DFT results

unpassivated (110) face of rutile-structured SnO2, ordered monolayer of the phosphonic acid C4H11O3P (R-PO(OH)2 → RPO3H* + H*, R = butyl, H* on a surface anion), 3.11 molecules per nm², 2 per cell | BEEF-vdW on rev-vdW-DF2 geometries (remark: not checked against measurements; sensitive to the slab's thickness; a proton has passed between the heads, so the equation gives their average form) | ΔE_rxn per molecule (vs uncoated surface + gas, negative if favourable): -2.96 eV